Simulation summary

Q: What does r²SCAN+rVV10 give for the (110) surface of β-NiZn (Pm-3m)?
A: The surface formation energy is 1.96 J m-2.

Q: What does DFT (r2SCAN) give for the (110) surface of Ti2GaGe3 (Amm2)?
A: The surface formation energy is 1.35 J m-2.